Simulation summary

r2SCAN with semicore states predicts that an O atom (bonded to 1 Ga and 2 Zn at 1.85 to 1.96 Å) in amorphous In-Ga-Zn oxide (In:Ga:Zn = 1:3:6) (defect-free, quenched sample 7) (remark: such values missed their lab check; a learned potential made the glass) has a ¹⁷O quadrupolar coupling constant C_Q of 5.45 MHz.
HSE06 on r2SCAN geometries predicts that an O atom (bonded to 3 Ga and 1 Zn; 2.31 Å from the defect) at an O vacancy holding one H (charge +1; as H on metal; the missing O was bonded to 1 In, 1 Ga and 2 Zn; nearest metals Zn at 1.9 Å, Zn at 1.9 Å, In at 2.2 Å, Ga at 2.5 Å and Ga at 3.6 Å) in In-Ga-Zn oxide (amorphous, 1:4:1 metal atomic ratio) (remark: such values missed their lab check; a learned potential made the glass) has a ¹⁷O quadrupolar coupling constant C_Q of 1.42 MHz.
LAK on r2SCAN geometries predicts that an O atom (bonded to 2 Ga and 1 Zn at 1.80 to 1.96 Å) in a-Ga-Zn-O (cation ratio Ga:Zn = 2:1) (quenched structure 7, no defects) (remark: such values missed their lab check; a learned potential made the glass) has a ¹⁷O quadrupolar coupling constant C_Q of 4.01 MHz.
DFT (r2SCAN) gives an O atom (bonded to 4 In; 2.63 Å from the defect) at an O vacancy (charge +2; the missing O was bonded to 3 In and 1 Zn; nearest metals In at 2.2 Å, In at 2.3 Å, Zn at 2.7 Å, In at 2.7 Å and In at 3.4 Å) in amorphous In-Zn oxide (In:Zn = 5:1) (remark: such values missed their lab check; a learned potential made the glass) a ¹⁷O quadrupolar coupling constant C_Q of -1.94 MHz and an asymmetry parameter of the nuclear quadrupole interaction of 0.22.
HSE06 on r2SCAN geometries gives an O atom (of a hydroxyl; neighbours In at 2.17 Å (which has 6 O), In at 2.18 Å (6 O), Zn at 2.19 Å (4 O); H at 0.970 Å; 0.97 Å from the defect) at an O vacancy holding two H (charge +2; as one H on metal and a hydroxyl; the missing O was bonded to 1 In and 3 Zn; nearest metals Zn at 1.7 Å, In at 1.9 Å, Zn at 2.2 Å, Zn at 2.7 Å and In at 3.3 Å) in a-In-Zn-O (cation ratio In:Zn = 1:2) (remark: such values missed their lab check; a learned potential made the glass) a ¹⁷O quadrupolar coupling constant C_Q of -5.78 MHz and an asymmetry parameter of the nuclear quadrupole interaction of 0.46.
r2SCAN with semicore states predicts that an O atom (bonded to 3 Ga at 1.86 to 1.89 Å) in In-Ga-Zn oxide (amorphous, 2:3:1 metal atomic ratio) (quenched structure 5, no defects) (remark: such values missed their lab check; a learned potential made the glass) has a ¹⁷O quadrupolar coupling constant C_Q of 4.46 MHz.
HSE06 on r2SCAN geometries gives an O atom (bonded to 1 Ga and 3 Zn; 2.61 Å from the defect) at an O vacancy (charge 0; the missing O was bonded to 1 Ga and 3 Zn; nearest metals Zn at 1.5 Å, Zn at 1.6 Å, Zn at 1.9 Å, Ga at 1.9 Å and Zn at 3.7 Å) in a-Ga-Zn-O (cation ratio Ga:Zn = 1:1) (remark: such values missed their lab check; a learned potential made the glass; the sign means little, as η is near 1) a ¹⁷O quadrupolar coupling constant C_Q of 2.45 MHz.
DFT (r2SCAN) predicts that an O atom (bonded to 3 Ga; 3.73 Å from the defect) at interstitial H (charge -1; as a hydroxyl; nearest metals Ga at 2.5 Å, Ga at 2.6 Å, In at 2.6 Å, Ga at 2.8 Å and In at 2.8 Å) in a-In-Ga-O (cation ratio In:Ga = 1:2) (remark: such values missed their lab check; a learned potential made the glass; metals trap two of the electrons, and in HSE06 such forms are almost never as stable as charge +1; includes a lasting rearrangement of the glass) has a ¹⁷O quadrupolar coupling constant C_Q of 4.77 MHz and an asymmetry parameter of the nuclear quadrupole interaction of 0.21.